DFT results

Within PBE, a sheet of InGaS2 (+2% biaxial strain in its plane) is found to have an energy relative to the unstrained cell of 5.513 meV/atom and a mean in-plane stress, positive in tension of 1.550 N/m.

Within PBEsol+D3, InGaPAs (space group Cm) (-2.25% biaxial strain in the (001) plane) is found to have an energy relative to the unstrained cell of 9.063 meV/atom and a mean in-plane stress, positive in tension of -2.757 GPa.